| formula | symmetry | method | result |
|---|---|---|---|
| CaScMo₂O₈ | I4̄ | r2SCAN+U | single-crystal elastic constant C16 19.6 GPa |
| NbPd₆Ag | P4/mmm | r2SCAN | density of states at the Fermi level 0.62 per eV per atom |